Simulation summary

Within r2SCAN+rVV10, a loss peak (mostly the bend of OH bonded to Hf and Si) in the infrared difference spectrum (after less before, reacting groups only, field normal to the surface, 20 cm-1 line width) of the step O-HfCl3* + O → O-HfOCl2* + Cl (earlier: HfCl4 binds at O-H and loses Cl as HCl) on (101)-oriented alpha-cristobalite SiO₂ with 4.9 Q3 Si-OH surface sites per nm² (computational cell 1.6 nm² in area) (remark: not checked against measurements; the product may have lower forms) is found to have a magnitude of the negative IR difference peak per cell, as the intensity of one line of equal height of 140 km/mol.